Q: What does r2SCAN with HSE06 band edges give for ZrO2 covered by largely disordered Mo3Ba, with 2 interfacial O atoms per nm² (remark: a learned potential made the glass; doubtful)?
A: The hole Schottky barrier is 4.32 eV.

Q: What does r2SCAN with hybrid band edges give for GaN with a Sn0.9Ta0.1O2.05 overlayer (remark: a learned potential made the glass)?
A: The valence-band offset ΔEv (barrier for holes) is 1.086 eV.